Compound	Space group	Functional	Result
YScTeO6	P-31c	r2SCAN	Y 4d orbital occupancy per atom 1.0; centroid of the occupied Y 4d PDOS (E_VBM = 0) -2.57 eV; Sc 3d orbital occupancy per atom 1.1; centroid of the occupied Sc 3d PDOS (E_VBM = 0) -2.34 eV; Te 5s orbital occupancy per atom 0.7; centroid of the occupied Te 5s PDOS (E_VBM = 0) -8.73 eV
Sr6BiAl(BO3)6	R-3, No. 148	r2SCAN	C11 138 GPa; C12 47.3 GPa; C13 63.7 GPa; C33 196 GPa; C44 43.9 GPa; C14 -0.8 GPa